Computed values

Al₂PAs (R3m), (112̄0) slab, 15.8 Å film | PBEsol | ionization energy 5.49 eV
Bi, (11-20) film, about 9 Å thick, with Sn for the outermost Bi | HSEsol (remark: doubtful: this k-mesh is coarse for a metal) | work function 4.22 eV
GaAlP₂ (P3m1), (112̄0) slab, 5.8 Å film | PBE | mean distance to the nearest neighbour 2.348 Å | distance between the film's outermost nuclei 4.254 Å | shortest distance between two atoms 2.318 Å
IrCo₃Si₄ (R3), neutral antisite Co on the Ir sublattice (CoIr), 32-atom cell, from the pure elements | MACE-MPA-0+D3(BJ) (machine-learned potential) | formation energy 0.02 eV
MgZn₂S₂Se (P3m1) | PBE | mean electron effective mass 0.17 m_e
Mg7ZnO8 (Cmmm), neutral Mg vacancy (site 3 of 3), 32-atom cell, from the pure elements | LDA | formation energy 8.13 eV
Ru₂PAs (Pmn2₁), (100) slab, 8.0 Å film | PBEsol | mean distance to the nearest neighbour 2.330 Å | distance between the film's outermost nuclei 6.813 Å | shortest distance between two atoms 2.217 Å
MnFe₂Ni₉ (P3̄m1), (0001) slab, 12.1 Å film | PBEsol | work function 5.19 eV
Bi2Sb2SeTeS4, sheet | LDA (remark: doubtful) | ionization energy 5.72 eV
iron monoboride (FeB) (Cmcm), (001) slab, 4.4 Å film | PBEsol | mean distance to the nearest neighbour 1.929 Å | distance between the film's outermost nuclei 2.890 Å | shortest distance between two atoms 1.802 Å
tetragonal hafnium(IV) oxide, (100) slab, 8.9 Å film | PBE (remark: doubtful: it includes the strain energy of another functional's geometry) | surface energy 1.43 J/m2
Sn₃Si₄Ge₇ (R3m) | PBEsol (remark: doubtful: it includes the strain energy of another functional's geometry) | formation energy 0.09 eV/atom